First-principles data

LiScTiO4 (space group Imma)
functional: r2SCAN shifted to the HSE06 gap
refractive index at 589 nm (along a): 2.11
refractive index at 589 nm (along b): 2.02
refractive index at 589 nm (along c): 2.10